DFT results

- NaSrAs (F4̄3m), neutral interstitial Li, 24-atom cell, from the pure elements: HSE06 hybrid DFT (remark: doubtful: it includes the strain energy of another functional's geometry) formation energy 0.98 eV
- Hf₃VS₂Se₆ (Cm), neutral Hf vacancy defect (next to 1 S and 5 Se), 36-atom cell: rVV10 density of states within about 0.4 eV of the Fermi level 0.517 states/eV per atom, spin polarisation near the Fermi level 27.02 %, net spin moment of the cell 2.256 μB, largest spin moment on one atom 1.098 μB
- BaCa2ScTi2O9 (P-3m1): DFT (PBEsol) formation energy -3.07 eV/atom
- Sr₂RuFeO₆ (C2/m), neutral Fe vacancy defect, 40-atom cell: M08-SO (remark: doubtful) computed widest gap near the Fermi level 2.337 eV, computed gap between filled and empty levels 2.337 eV
- L12 CrPt₃ (Pm3̄m), Pt-site Co, 1 in 24: HSEsol (remark: doubtful: the cells may be in different spin or electronic states, so their differences needn't come from the stated change) density of states within about 0.4 eV of the Fermi level 0.548 states/eV per atom, spin polarisation near the Fermi level 24.67 %, net spin moment of the cell 29.21 μB
- Ru3RhAl4 (P4/mmm), Sn substituting for Al (next to 4 Rh and 4 Ru), 1 in 16: r2SCAN meta-GGA lattice constant a 2.995 Å, lattice constant c 12.00 Å, mean distance from the doped site to its 8 nearest neighbours 2.642 Å, change in volume per atom 1.611 %
- Rh₇Ga (Fm3̄m), Ga-site In, 1 in 4: r2SCAN meta-GGA lattice constant a 7.626 Å, mean distance from the doped site to its 12 nearest neighbours 2.746 Å, change in volume per atom 1.143 %
- LaCo2 (Fd-3m), Rh substituting for Co, 25% Rh: DFT (PBEsol) lattice constant a 7.298 Å, mean distance from the doped site to its 6 nearest neighbours 2.646 Å, change in volume per atom 6.372 %
- Ti₅NbC₂N₄ (P3m1), neutral N vacancy defect (site 2 of 4), 48-atom cell: HSE06 hybrid DFT density of states within about 0.4 eV of the Fermi level 0.275 states/eV per atom
- Ti₃W₃Al₂C₄ (P3m1), Ti-site Mo (site 3 of 3), 11.1% Mo: DFT (PBEsol) density of states within about 0.4 eV of the Fermi level 0.445 states/eV per atom
- RuAl₂ (I4/mmm), Ru-site Ag, 1 in 16: r2SCAN meta-GGA substitution energy 2.83 eV
- (001) Ti₃CuAl₂ surface (P2/m), 20.5 Å film: r2SCAN meta-GGA work function 4.25 eV
- Ga₂GeO₅ (Pnnm), Ga-site Cd (6-fold site), 1 in 8: HSEsol (remark: doubtful) computed widest gap near the Fermi level 3.341 eV, net spin moment of the cell 0.000 μB, largest spin moment on one atom 0.000 μB
- TaNb₄Ga₃ (C2/c), neutral Nb vacancy defect, 32-atom cell: HISS density of states within about 0.4 eV of the Fermi level 0.425 states/eV per atom
- Cd₂HgZnS₄ (P4̄m2), S-site Te (next to 2 Cd and 2 Hg), 1 in 16: vdW-DF2 (remark: doubtful: it includes the strain energy of another functional's geometry) substitution energy 0.74 eV
- Zn₄STe₃ (P1): HISS computed widest gap near the Fermi level 2.109 eV, computed gap between filled and empty levels 2.109 eV